r²SCAN+D3(BJ)-ATM run on tetragonal Hf4PdGa in P4/mcc, #124, substitutional Au impurity at the Pd site (AuPd), 1 in 4 finished: substitution energy = 0.31 eV